DFT results

Calculations on Vac_Ba (q = 0) in SnPt₆Ba₂Ge (C2/m) (vs. pure elements, 30 atoms/cell) with HSE06 (remark: doubtful: it includes the strain energy of another functional's geometry) yield a ΔEf of 4.41 eV. Calculations on the (100) surface plane of Ag₂Zr (I4/mmm) (8.8 Å thick film) with LDA yield a density of states within about 0.2 eV of the Fermi energy of 0.786 states/eV per atom. With PET-MAD-S 1.6 (machine-learned potential), we obtain for CdK₂CsF₅ (Immm) a min. optical phonon freq. at Γ (imag. as negative) of 17.86 cm-1. With SCAN+rVV10, we obtain for Pbᵢ (q = 0) in PbBa₂B₆O₁₂ (R3̄) (vs. pure elements, 42 atoms/cell) (remark: doubtful: it includes the strain energy of another functional's geometry) a ΔEf of 2.13 eV. With GLLB-SC, we obtain for HfZnN₂ (R3̄m) an electron effective mass m* of 0.56 mₑ. With r2SCAN-L, we obtain for Al_Cu in RhCuLi₂O₄ (P2/m) (site fraction 1/4) (remark: doubtful: it includes the strain energy of another functional's geometry) a substitution energy E_sub of -6.03 eV. Calculations on Cu_Ti in baddeleyite-type titanium(IV) oxide (site fraction 1/8) with BLYP yield a total spin magnetic moment of the cell of 1 μ_B and a highest spin moment of any atom of 0.370 μ_B. Calculations on the (001) surface plane of Nb₉Ta₂ (C2/m) (18.6 Å thick film) with r2SCAN+SOC (remark: doubtful: it includes the strain energy of another functional's geometry) yield a surface energy σ of 2.69 J/m². Calculations on Vac_La (q = 0) in RuY₂LaCa (P4/mmm) (30-site supercell) with r2SCAN+SOC yield a density of states within about 0.4 eV of the Fermi energy of 0.901 states/eV per atom. Calculations on zinc monoselenide (P4₂/mnm) with B1WC (remark: doubtful: the k-mesh, or the interpolation on it, may be too coarse) yield a power reflection coefficient at 589 nm of 19.85 %, a real part of the complex refractive index at 589 nm of 2.607 and a 589 nm extinction coefficient of 0.000. Experiment gives ZnSe (phase not stated) a refractive index of 2.39 (single crystal, at 10600 nm, cubic). With PET-OMAD-S (machine-learned potential), we obtain for the (110) surface plane of ordered Ta₀.₅Nb₀.₅W (Fm3̄m) (4.5 Å thick film) a surface energy σ of 2.88 J/m². Calculations on Au_Ag (site 4 of 5) in Al₄CuAg₅ (Pm) (site fraction 1/20) with PET-OMat-S (machine-learned potential) yield a substitution energy E_sub of -0.50 eV. Calculations on the (0001) surface plane of yttrium(III) fluoride (P3̄c1) (6.9 Å thick film) with HSE06 yield a theoretical smallest valence-to-conduction band gap at the same k-point of 9.168 eV. With EAM (force field), we obtain for Al₃Ag₄ (R3m) a V/N of 16.8 Å3/atom. With HSE06, we obtain for Ni₆PtCu₃Co₄ (P1) (remark: doubtful: it includes the strain energy of another functional's geometry) an enthalpy of mixing ΔH_mix from the C2/m end members Co₂Pt₂Ni₃ and Co₂Cu₂Ni₃ of -12.40 meV per atom. With rVV10, we obtain for a sheet of SnAu2F8 (P-1) (1 layer) (remark: doubtful) an electron effective mass m* of 3.02 mₑ. With PBEsol, we obtain for the (110) surface plane of MnMg₁₃ (C2/m) (14.2 Å thick film) (remark: not the ground state) a density of states within about 0.2 eV of the Fermi energy of 0.553 states/eV per atom and a highest spin moment of any atom of 3.205 μ_B. With r2SCAN, we obtain for a (10-10) film of Ga₂InNi₂ (≈11-Å-thick layer with the outermost Ga substituted by Zn, indices in the ordered crystal's lattice basis) a density of states within about 0.2 eV of the Fermi energy of 0.460 states/eV per atom. With r2SCAN, we obtain for AuAgCs₃I (C2/c) an enthalpy of mixing ΔH_mix from the C2/c end members Cs₃Au₂I and Cs₃Ag₂I of 0.906 meV per atom. With r2SCAN, we obtain for the (001) surface plane of Fe₂NiSe₄ (C2/m) (10.4 Å thick film) (remark: doubtful) a density of states within about 0.2 eV of the Fermi energy of 0.485 states/eV per atom, a spin polarization near the Fermi level of 7.50 % and a highest spin moment of any atom of 3.399 μ_B. Calculations on Bᵢ (q = 0) in AlGaBN₃ (Cmc2₁) (24-site supercell) with r2SCAN yield a largest atomic shift in the host crystal of 0.726 angstrom. With PBEsol, we obtain for Vac_Al (q = 0) (site 5 of 5) in ordered AlAs₀.₄Sb₀.₆ (R3m) (40-site supercell) (remark: doubtful) a total spin magnetic moment of the cell of 0.183 μ_B and a highest spin moment of any atom of 0.049 μ_B. With LDA, we obtain for a sheet of ordered MoSe₀.₅Te₁.₅ (Cm) (2-layer-thick film) (remark: doubtful) a CBM depth below vacuum of 4.49 eV. With HSE06, we obtain for Au₈Cr (I4/mmm) a net spin moment of 0.52 μ_B/atom. With MACE-MPA-0 (machine-learned potential), we obtain for Be3HgTe4 (P-43m) a V/N of 26.0 Å3/atom. With PET-OMat-S (machine-learned potential), we obtain for Nb3MoRu (Cmcm) a min. optical phonon freq. at Γ (imag. as negative) of 109.2 cm-1. Calculations on Sn substituting for Sb in BaLaSb (I4/mmm) (1 in 10) with r2SCAN yield a density of states within about 0.4 eV of the Fermi energy of 1.000 states/eV per atom. With MACE-MPA-0 (machine-learned potential), we obtain for Ru3NiAl6 (Amm2) a B0 of 171 GPa. Calculations on Vac_Pt (q = 0) in PtRh₃ (P6₃/mmc) (Pt-rich limit, 24-atom supercell) with PBEsol yield a ΔEf of 1.76 eV. With r2SCAN+SOC, we obtain for Inᵢ (q = 0) in ordered La₇In₀.₅Al₀.₅ (P4/mmm) (32-site supercell) a density of states within about 0.4 eV of the Fermi energy of 1.246 states/eV per atom. With r2SCAN, we obtain for AlGa₂P₂Sb (Imm2) an electron effective mass m* of 0.21 mₑ. With PET-OMat-S (machine-learned potential), we obtain for Nb_Zr in AlTa₂ZrC₂ (P6₃/mmc) (site fraction 1/8) a substitution energy E_sub of 0.76 eV.